Simulation summary

Formula & System & Theory & Remark & Result \\
\hline
Hf$_{0.5}$Zr$_{0.5}$O$_2$/SiO$_2$ gate stack on Si(001) & O atom (bonded to 2 Si at 1.64 to 1.67 Å with an angle of 141°; 3.4 Å from the defect's centre; 1.0 Å into the amorphous SiO2 from the Si/SiO2 interface at the channel's upper face) at a Si dangling bond (backed by three Si) (charge 0; spin moment 1 μB; 0.6 Å into the Si from the Si/SiO2 interface at the channel's upper face) in a stack & PBEsol ΔSCF on HSE06 geometries & atoms' shifts narrowly missed their lab check; one small model of the interface; the mean of any spin-split line & core-level O 1s binding-energy shift (relative to the same atom without the defect) -0.07 eV \\
abstraction Rh(EtCp)(CO)2(g) + OH(g) → Rh(cyclo[C(CH$_2$CH$_2$)CHCHCHCH])(CO)$_2$(g) + H$_2$O(g) & - & ωB97X-D3(BJ) & - & C-H distance (reacting bond in the first reactant) 1.10 Å; C-H Mayer bond order (reacting bond in the first reactant) 0.97; Hirshfeld charge on the Rh in the first reactant 0.21 e; Hirshfeld charge on the C at the reaction site in the first reactant -0.12 e \\
oxygen vacancy close to the interface between SiO$_2$ and the polar faces of 4H-SiC (model 3) & 0.6 Å into the amorphous SiO2 from interface 2, the C face, (000-1), of 4H-SiC against SiO2, total charge 0, reaction: Si-C + H2O → Si-OH + H-C & r²SCAN + transition-state theory with a kT/h prefactor & one path at one site in one model; the bonds that change differ from those named; may include a change elsewhere in the stack; not checked against measurements & log10 of the zero-point-corrected forward rate per second (at 125 °C) -24.2; log10 of the zero-point-corrected forward rate per second (at 400 °C) -8.8; log10 of the zero-point-corrected reverse rate per second (at 125 °C) -26.5; log10 of the zero-point-corrected reverse rate per second (at 400 °C) -10.2 \\
TaC/ZnO/TaC stack in short circuit ((0001)-oriented wurtzite film, Ta-terminated (111) electrodes) & film with 8 cation planes, rocksalt TaC coherently strained to it, no domain walls & r²SCAN+rVV10 & not checked against measurements & lower principal strain of the electrode to fit the film (positive if tensile) 2.5 %; higher principal strain of the electrode to fit the film (positive if tensile) 2.5 % \\